Calculated properties

## Ta3Ge2 (P4/mbm)
r2SCAN results
energy of the cheapest swap of two unlike atoms: 3.17 eV

## MoAl6 (Cmcm)
r2SCAN results
energy of the cheapest swap of two unlike atoms: 0.71 eV